triclinic ordered CuIn0.5Al0.5SeS (P1) | the study of doping limits (r²SCAN, against HSE06's band edges) | n-type doping limit below the CBM: 0.42 eV | p-type pinning level E_pin − E_VBM: -0.17 eV
moganite-type AlPO4 (P2/c), interstitial Al | the study of a defect (r²SCAN, against HSE06's band edges) | energy of formation of the defect with the Fermi energy at the gap centre, in the growth limit that favours it: 5.90 eV | formation energy of the interstitial with the Fermi level at midgap, referenced to the pure element: 2.95 eV
rhombohedral Y2(CN2)3 (R-3c) | DFT-r2SCAN | modulus of rigidity: 22 GPa | Young modulus: 61 GPa
LaMg8Al4 (I4/mmm), (310) surface | DFT-r2SCAN | E_vac − EF: 3.78 eV